DFT results

[r²SCAN0] tolbachite (CuCl₂) (remark: in its own antiferromagnetic order): net moment = 0.00 μB per atom